r²SCAN+rVV10 run on monoclinic In2S4Zn [#11] finished: net magnetic moment = 0.00 μB per atom
r²SCAN run on trigonal Be2N3V [#164] finished: net magnetic moment = 0.00 μB per atom
r²SCAN run on tetragonal Al2EuOs4Si2 [#139] finished: shear modulus = 90 GPa, Young's modulus = 232 GPa
r²SCAN+U run on LiCr2F6 [Pc] finished: formation energy = -2.97 eV per atom
r²SCAN+D3 run on Ta3SI4Br3 [P3m1] finished: density = 7.13 g/cm³, energy above competing phases = 38 meV/atom
r²SCAN run on hexagonal MgSe2Zr [#194] finished: bulk modulus = 90 GPa
r²SCAN run on hexagonal CePtSn [#189] (remark: the magnetic order is undecided) finished: net magnetic moment = 0.35 μB per atom
r²SCAN run on trigonal Fe4O8PbSr [#157] finished: net magnetic moment = 0.00 μB per atom
HSEsol run on AgPS3 [C2/m] finished: calculated least direct gap = 2.69 eV, density = 3.64 g/cm³, energy above competing phases = 3 meV/atom
HSE06 run on tetragonal Ba2MoO6Sr [#87] finished: calculated least direct gap = 3.68 eV
HSE06 run on monoclinic GaMg2N5Si2 [#4] finished: calculated least direct gap = 5.14 eV
r²SCAN run on monoclinic Cl4TeV3 [#8] finished: volume = 23.3 Å³ per atom
r²SCAN run on hexagonal Li5N2Ni [#191] finished: largest atomic moment = 0.73 μB, magnetisation = 0.14 T, size of the spin polarisation at Fermi level = 97 %, lead of parallel spins over the best other order = 7 meV per magnetic atom
PBEsol run on orthorhombic Al2La3Sm [#42] finished: energy to lift an f electron into the empty bands, in the Hubbard-I limit = 5.2 eV
r²SCAN run on cubic CoLuTe [#216] finished: net magnetic moment = 0.00 μB per atom
r²SCAN run on tetragonal LiO2Tl [#115] finished: density = 7.80 g/cm³, cohesive energy = 3.59 eV/atom
r²SCAN+rVV10 run on trigonal Li2N2Zr [#164] finished: density = 4.40 g/cm³, cohesive energy = 5.12 eV/atom
r²SCAN run on rhombohedral Li2MnO6Te [#148] finished: formation energy = -1.81 eV per atom
r²SCAN run on orthorhombic AuKO2 [#64] finished: formation energy = -0.92 eV per atom
r²SCAN run on NaSr2LaSe4 [I4/mmm] finished: calculated band gap = 2.50 eV
r²SCAN run on orthorhombic BaCu2O4 [#65] finished: density = 4.98 g/cm³, energy above competing phases = -69 meV/atom, cohesive energy = 4.47 eV/atom
PBE run on cubic LiMnPtSn [#216] finished: net magnetic moment = 1.00 μB per atom
r²SCAN+rVV10 run on monoclinic AgCu2LiO4 [#12] finished: shear modulus = 31.8 GPa, Young's modulus = 85 GPa
r²SCAN run on monoclinic ordered Cs0.5K0.5AsO3 [#5] finished: density = 3.51 g/cm³, energy above competing phases = 21 meV/atom, cohesive energy = 4.08 eV/atom